At the r²SCAN level, the neutral S vacancy in Be₂ZnS₃ (space group Fdd2) shows a change in net magnetic moment per vacancy of 0.00 μB.
According to r²SCAN, a dilute Ge solute in ordered Hf₀.₂₅Zr₀.₇₅C (space group Pm3̄m) has an enthalpy of dissolution per Ge atom of 1.57 eV, a ΔH_sol(Ge) at saturation of 2.67 eV and a V(cell with one Ge solute) − V(pristine cell) of 13.5 Å^3.
At the r²SCAN+rVV10 level, MgLi₃ (space group Pmm2) shows a volume of 20.6 Å3/atom.
According to r²SCAN+U (on a learned potential's structures, which DFT didn't relax again where its forces were small, with any size correction from that potential's own relaxations), SnNiO₃ (space group R3̄) has a copper interstitial migration energy along the most favorable pathway of 1.691 eV.
At the r²SCAN+U ΔSCF, scaled to measurement level, LuLaO₃ (space group Pnma) shows a lowest Ce³⁺ 4f–5d absorption energy of 3.84 eV and a Ce³⁺ 5d → 4f emission band position of 3.36 eV.
According to r²SCAN, CdCa₄O₅ (space group I4/m) has a shear modulus μ of 75 GPa and a tensile modulus of 186 GPa.
According to HSE06, Cs2UF7 (space group P21/c) has a calculated electronic band gap of 3.30 eV.
At the r²SCAN+rVV10 level, Ti₇AlN₈ (space group Fm3̄m) shows an enthalpy of formation of -1.91 eV atom⁻¹.
According to r²SCAN+U, Ca₃PdV₄P₈O₃₂ (space group C2/m) has an enthalpy of formation of -2.60 eV atom⁻¹.
According to r²SCAN+rVV10, the (105) surface of ordered Mg₀.₅Cd₀.₅SnP₂ (space group I4̄) (remark: may be polar) has a surface energy γ of 1.02 J/m2.
According to r²SCAN, AlNi₂Lu₂ (space group Immm) has a B0 of 107 GPa.
According to r²SCAN+rVV10, the (201̄) surface of Zn₆Eu₁₁Sb₁₂ (space group C2/m) has a surface energy γ of 0.58 J/m2.
According to r²SCAN, the (131) surface of LaNiSn2 (space group Cmcm) has a DFT-r2SCAN adsorption energy of atomic hydrogen of -0.191 eV, an E_ads of CO (r2SCAN) of -1.71 eV and an atomic hydrogen adsorption energy minus CO adsorption energy from the r²SCAN meta-GGA of 1.52 eV.
According to PBEsol, Rh₂₃FeNb₈ (space group P4/mmm) has a shear modulus μ of 157 GPa and a tensile modulus of 396 GPa.
At the r²SCAN level, the (001) surface of CdPd₃Zr₂ (space group P4mm) shows a surface energy γ of 1.49 J/m2.
At the r²SCAN+rVV10, against HSE06's band edges level, Zn incorporated on the Te sublattice in BaTeS₃ (space group Pnma) shows a donor ionization energy of 2.07 eV and an acceptor ionization energy of 1.36 eV.
At the the study of doping limits (r²SCAN, against HSE06's band edges) level, Mg2ZnSeS2 (space group Cmc21) shows an n-type doping limit (E_CBM − EF) of 0.12 eV and an E_pin(p-type) − E_VBM of 0.16 eV.
At the HSE06 level, In₅P₃Te₃ (space group P222₁) shows a calculated electronic band gap of 0.67 eV.
According to r²SCAN+D4, NbSeS (space group P3̄m1) has a B0 of 44 GPa.
According to derived from HSE06, and from the study of self-trapping (r²SCAN, with the carrier's self-interaction removed), with any spin-orbit correction, Ga₂Sr₃O₆ (space group P2₁) has a calculated bandgap with any SOC correction, minus the depth of the hole polaron level of 2.64 eV.
According to r²SCAN, the (10-14) surface of CaZrP2 (space group R-3m) has a surface energy γ of 0.70 J/m2.
At the HSE06 level, Sr6YIn(BO3)6 (space group R-3) shows a volume of 12.7 Å3/atom.
According to HSE06, CuNaTe (space group P6₃/mmc) has a calculated minimum direct energy gap of 1.60 eV and a calculated Eg (with SOC) of 1.41 eV.
According to r²SCAN, the (201) surface of N-melilite (Y₂Si₃O₃N₄) has a surface energy γ of 1.80 J/m2.
According to r²SCAN+rVV10, W₂Ta₂O₁₁ (space group R3̄m) has a mass density of 6.55 g cm⁻³, a formation energy with respect to competing phases of 58 meV atom⁻¹ and a crystal binding energy relative to isolated atoms of 6.97 eV atom⁻¹.
At the r²SCAN level, V₂ZrCaO₈ (space group I4̄m2) shows a static dielectric constant of 15.5.
At the HSE06 level, Sn₃TiCu₈S₁₂ (space group P1) shows a volume of 20.0 Å3/atom.
According to r²SCAN, TlTaTi₂ (space group P4/mmm) has a shear modulus μ of 56 GPa and a tensile modulus of 144 GPa.
At the a hydrogen-like model (on r²SCAN+rVV10's band mass) level, H in an interstitial position in ordered Mg₀.₂₅Hg₀.₅Cd₀.₂₅Se (space group I4̄2m) (remark: a hydrogen-like estimate) shows a depth ΔE of the deepest defect level from the closer of Ec and Ev of 0.01 eV and a donor ionization energy of 0.01 eV.
According to r²SCAN+rVV10, the (100) surface of Na₆MgZr₃Si₂O₂₄P₄ (space group P1) has a surface energy γ of 0.97 J/m2.
According to r²SCAN+rVV10, Sn₃NiGe₈Te₁₂ (space group P1) has a volume of 28.1 Å3/atom.
According to r²SCAN, Ga₄SrO₇ (space group C2/c) has an electron band mass of 0.38 m0.